Computed values

Within r²SCAN, B3 Cr1 [R-3m] (same cell size and shape as MoB3) is found to have a C44 of 129.7 GPa, a Poisson's ratio (Hill) of 0.124, a longitudinal wave velocity of the polycrystalline aggregate of 9.244 km s⁻¹, an isotropic aggregate V_S of 6.054 km s⁻¹ and a θ_D from elastic constants of 943.7 K.

Ni5Ga3 [Cmmm] was studied in r²SCAN, where its density of states N(E) averaged over approximately E_F ± 0.2 eV equals 0.473 states/eV per atom.

As1 S1 Y3 [P2_1/m] was studied in r²SCAN, where its ΔH_f equals -1.59 eV atom⁻¹.

Within PET-OMat-S (machine-learned potential), Au8Cd3 [C2/m] (on the lattice of Au8Ag3) is found to have an incompressibility of 138 GPa.

ordered In0.25Ga0.75Te [R3m] was studied in r2SCAN+D3(BJ), where its calculated minimum direct energy gap equals 0.698 eV.

Within HSE, CaFe2Si2 [I4/mmm] (-3% uniaxial strain along [001], other dimensions held) is found to have a calculated VBM–CBM gap of 0.00 eV.

Within GGA-PBEsol, TiSe [P63/mmc] (on the lattice of TiPo) is found to have a density of states N(E) averaged over approximately E_F ± 0.2 eV of 1.044 states/eV per atom and a mean carrier speed at the Fermi energy of 1.874 10⁵ m/s.

Within HSE, Al1 As6 In5 [P31m] (same cell size and shape as AlIn5Sb6) is found to have a calculated VBM–CBM gap of 0.00 eV.